First-principles data

At the B1WC level, neutral antisite magnesium on the lead sublattice (next to 2 S and 4 Se) in monoclinic MgPbSSe (P2/m) (supercell size: 32 atoms) shows a calculated largest energy gap near the Fermi level of 1.689 eV and a calculated gap between the highest occupied and lowest unoccupied levels of 1.689 eV. At the PBEsol level, LiLuTe2 (R-3m) shows a wavenumber of the lowest-lying optical phonon at the Brillouin zone centre (negative if imaginary) of 94.92 1/cm.